Calculated properties

WC gives Al$_{2}$SbAs [P4/mmm] (remark: doubtful) a lowest optical phonon frequency at Γ (imaginary shown as negative) of -46.79 cm-1.
PET-OMat-S (machine-learned potential) predicts that CaPt3Si [I4mm] has a lowest optical phonon frequency at Γ (imaginary shown as negative) of 89.05 cm-1.